First-principles data

According to PBEsol with Hubbard-I f levels, UScSi (P4/nmm) has a calculated electronic gap Eg in the Hubbard-I treatment, where it is closed or a 4f state defines it of 0.0 eV.